Computed values

CrNi₅ (#65) was studied in HSEsol (remark: doubtful: the cell isn't fully relaxed), where its atomic volume equals 11.1 Å³/atom.
Within DFT (PBEsol), Zn₃Al₂O₆ (#160) is found to have an E_f of -2.14 eV/atom.